Calculated properties

OH-terminated m-HfO2(-111) (terminal OH: 2.3 nm⁻², bridging OH: 2.3 nm⁻²), C atom (in CH3O3S; bonded to 3 H and S) of reacted MeSO3H (split into CH3O3S (on Hf) and H (on O)), adsorbed at a surface density of 0.76 × 10¹⁴ per cm²
functional: PBEsol ΔSCF on r2SCAN+rVV10 geometries
remark: its lab check passed, but had no case like this; other products may be lower
C 1s binding energy (referenced to the vacuum level of the adsorbate-free surface, calibrated to one measured line): 290.63 eV

amorphous form of InGaZnO4, O atom (bonded to 2 Ga and 1 Zn; 3.92 Å from the defect) at interstitial H (charge -1; as a hydroxyl; nearest metals Zn at 2.4 Å, Ga at 2.5 Å, Ga at 2.7 Å, Zn at 2.9 Å and Zn at 2.9 Å)
functional: HSE06 on r2SCAN geometries
remark: such values missed their lab check; a learned potential made the glass; it may ionize in a larger cell; metals trap two of the electrons, and in HSE06 such forms are almost never as stable as charge +1
C_Q(¹⁷O): 4.66 MHz

5-layer stack of WS2 in AbA CaC AbA BaB AbA stacking, bottom-up stacking notation, uppercase anions
functional: r2SCAN+rVV10
remark: not checked against measurements
⟨φ⟩_2 − ⟨φ⟩_1 (layer averages of the electrostatic potential at the atoms, numbered from the lowest layer): 60.9 mV
number of electrons transferred per unit area from layer 1 to layer 2 above it: -1.75 ×10¹² cm⁻²
⟨φ⟩_3 − ⟨φ⟩_2 (layer averages of the electrostatic potential at the atoms, numbered from the lowest layer): -55.0 mV
number of electrons transferred per unit area from layer 2 to layer 3 above it: 1.73 ×10¹² cm⁻²
⟨φ⟩_4 − ⟨φ⟩_3 (layer averages of the electrostatic potential at the atoms, numbered from the lowest layer): -0.9 mV
number of electrons transferred per unit area from layer 3 to layer 4 above it: -0.02 ×10¹² cm⁻²

amorphous In-Zn oxide (In:Zn = 1:2), In atom (bonded to 5 O; to 6 O without the defect; 2.38 Å from the defect) at an O vacancy (charge +2; the missing O was bonded to 1 In and 3 Zn; nearest metals Zn at 2.0 Å, Zn at 2.2 Å, In at 2.4 Å, Zn at 2.7 Å and Zn at 3.3 Å)
functional: r²SCAN
remark: not checked against measurements; a learned potential made the glass; includes a lasting rearrangement of the glass; without the cell's charged background, about 0.2 eV higher per unit of positive charge; with the core hole its sign may differ
ΔEB(In 1s, initial state) with respect to the pristine-film In average: 0.19 eV
In 1s binding energy shift without final-state effects, relative to the same atom in the absence of the defect: 0.10 eV

Mo(110) with adsorbed CF2 and no other surface species or termination layer, intact molecule, surface coverage 0.89 nm^-2
functional: r2SCAN+rVV10
remark: at best metastable, as a reacted form is lower in r2SCAN+rVV10
shortest bond length between an C atom of the adsorbate and an Mo atom of the surface: 2.06 Å
shortest bond length between an F atom of the adsorbate and an Mo atom of the surface: 2.39 Å
maximum adsorption-induced C–F bond length change: 0.104 Å

SiC (F-43m), Ge on C's site at the coherent twin boundary on (111), a rotation twin, charge 0
functional: HSE06 on r2SCAN geometries
remark: not checked against measurements
ΔE_seg (site adjacent to the fault plane, nearest position, negative = segregation favored): -0.021 eV

α-quartz silicon dioxide (P3221), Pt(Si), charge 0, spin 1, about C2 symmetry, nucleus: Si with 4 O at 1.60 to 1.62 Å, 3.3 Å from the atom with the most spin, mean of 2 alike
functional: r2SCAN on HSE06 geometries
remark: the isotropic part lacks core polarization
²⁹Si isotropic hyperfine coupling constant: 3.97 MHz
b(²⁹Si) (A∥ = a + 2b): -0.46 MHz

purple gold (Fm-3m), Al(i)
functional: PBEsol + defect scattering theory
remark: not checked against measurements; spin-orbit coupling would change it
dilute-limit defect resistivity per at.%: 2.04 μΩ cm per at.%

Nb–O bond cleavage in NbO(OH)2-ONbO(OH)2 (a cluster model of Nb2O5) by HF together with H3O⁺ in aqueous solution, 3 more waters included explicitly, 1 mol dm⁻³ etchant with its components already associated, metal first takes up the new ligand
functional: ωB97M-V/SMD//B3LYP-D4
remark: this method missed its lab check; includes the metal's uptake of water; the metal may hold too few waters; forms with a further bridge, which can be much lower, were left out
electronic energy of the entrance-channel complex relative to the separated-reactant asymptote: -117.3 kJ/mol
Eel(TS1) − Eel(separated reactants) for Nb–F bond formation with H transfer: -88.5 kJ/mol
ΔE_elec (separated reactants → INT, bond intact, new metal-bound group other than H2O): -169.7 kJ/mol
ΔE_elec of the Nb–O bond-breaking transition state TS2 vs. separated reactants: -122.6 kJ/mol
electronic energy change from the isolated reactants to the product complex: -139.5 kJ/mol

c-boron nitride, Na(B), q = +1, 2S = 3, no scattering by free electrons or holes
functional: HSE06 (partly with r2SCAN force constants) + T-matrix and Boltzmann transport
remark: the same calculation in r2SCAN missed its lab check on dopants that give free carriers; the defect's scattering is probably a little low; leaves out scattering by the defect's spin or reorientation; from a small supercell, whose images affect the defect strongly
concentration of defects at which the phonon thermal conductivity at 300 K falls by 10%: 3.2e+18 cm⁻³
concentration of defects at which the phonon thermal conductivity at 300 K falls by 50%: 5.7e+19 cm⁻³

Ruddlesden-Popper-type Sr4Ti3O10 with tin substituting for 1 of the titanium atoms in 2 formula units, C2/m, fully optimized at zero pressure, axes referred to the Ruddlesden-Popper aristotype, a ≤ b
functional: DFT-LDA
remark: the same calculation in PBEsol on the r2SCAN+rVV10 structure missed its lab check
high-frequency dielectric constant along a: 5.36
b-axis optical permittivity: 5.36
ε∞ (E ∥ c): 5.21

dissociation of adsorbed CH4 into adsorbed CH3 and H on W(110)
functional: RPBE//rev-vdW-DF2
energy barrier for the surface reaction from the adsorbed initial state: 0.98 eV
apparent activation energy relative to the gas-phase reactant: 1.05 eV

unsupported (-111) nanosheet comprising 6 cationic layers of m-HfO2 (P21/c), bare, doped with 1 Nb for Hf and 1 N for O per 44 Å² cell, dopants in the second cation layer
functional: one-shot HSE06 on r2SCAN+rVV10 orbitals and geometries
remark: not checked against measurements; the k-mesh can miss a band edge
ionization potential (IP) at the face nearest the dopants: 7.62 eV
ionisation potential of the surface furthest from the dopants: 7.47 eV
electron affinity of the surface near the dopants: 3.06 eV
electron affinity (E_vac − EC), far face: 2.91 eV
theoretical E_gap (counting any surface states): 4.56 eV

monoclinic zirconium dioxide (P21/c), La(Zr), charge +1, spin 1, about C1 symmetry, nucleus: Zr with 7 O at 2.05 to 2.21 Å, 2.05 Å from the atom with the most spin
functional: r2SCAN on HSE06 geometries
remark: a lower, rearranged state exists
CQ(⁹¹Zr): 13.5 MHz
N↑ − N↓ in the atom's Voronoi cell: -0.023 electrons

(2×1) phase of H-covered Si(001), band of the bend of GeH bonded to Ge and two Si (4 modes per cell) at the reacting site after the step H* + H* → H2(g) (with one atom from each of two neighbouring top atoms that aren't dimerised (GeH-H and GeH-H); each site atom also has an outer H), supercell cross-section 2.4 nm²
functional: GGA-PBEsol
remark: not checked against measurements; the product may have lower forms; rough, from few k-points
integrated IR absorption intensity per cell, summed over both in-plane polarisations: 1300 km/mol

otherwise hydrogen-covered AlN(0001) surface, reaction Mg(C5H5)2(g) + NH2* → NH(MgC5H5)* + C5H6(g) (exchange with a surface group; the two bonds swap partners) at a surface Al atom, H-covered to 0.75 monolayer, next to an H-covered Al, 1.00 nm² periodic surface cell
functional: RPBE//r2SCAN+rVV10
remark: not checked against measurements; the surface rearranged as it relaxed
Ea from an intermediate: 1.66 eV
ΔE‡ measured from the infinitely separated reactants: 1.59 eV
reverse barrier from an intermediate: 1.46 eV